First-principles data

gas-phase dissociative electron attachment e⁻ + VCl3(NMe2) → VCl2(NMe2)⁻ + Cl
functional: B2GP-PLYP-D3(BJ)//ωB97X-D3(BJ)
remark: not checked against measurements; spin-contaminated
thermochemical threshold energy at 0 K: 1.08 eV

the gas-phase ion-pair formation e⁻ + ZrCl(NMe2)2 → Zr(NMe2)2⁺ + Cl⁻ + e⁻
functional: ωB97M-V//ωB97X-D3(BJ)
remark: not checked against measurements
thermochemical threshold energy at 0 K: 7.35 eV

dissociative ionization of gaseous TaHF into TaH + F⁺ + 2 e⁻ by electron impact
functional: CCSD(T)//ωB97X-D3(BJ)
remark: not checked against measurements; includes a large, rough spin-orbit shift; a ground state's spin is unsure
thermochemical threshold energy at 0 K: 23.62 eV

H-atom loss on electron ionization of gaseous MoO2H (products: MoO2⁺ + H + 2 e⁻)
functional: CCSD(T)//ωB97X-D3(BJ)
remark: not checked against measurements; some of this molecule's thresholds have a large triples correction
thermochemical threshold energy at 0 K: 11.53 eV

Br-loss channel forming TaCl2Br⁻ in DEA to gaseous TaCl2Br2
functional: B2GP-PLYP-D3(BJ)//ωB97X-D3(BJ)
remark: not checked against measurements
thermochemical threshold energy at 0 K: 2.49 eV

gas-phase dissociative ionization e⁻ + TeMeBr → TeBr + CH3⁺ + 2 e⁻
functional: B2GP-PLYP-D3(BJ)//ωB97X-D3(BJ)
remark: not checked against measurements
thermochemical threshold energy at 0 K: 11.91 eV

gas-phase dissociative electron attachment e⁻ + GaMeI2 → GaI2⁻ + CH3
functional: CCSD(T)//ωB97X-D3(BJ)
remark: not checked against measurements
thermochemical threshold energy at 0 K: -0.18 eV

gas-phase ion-pair formation e⁻ + GaMe(NH2) → Ga(NH2)⁺ + CH3⁻ + e⁻
functional: PBE0-D3(BJ)//ωB97X-D3(BJ)
remark: not checked against measurements
thermochemical threshold energy at 0 K: 9.67 eV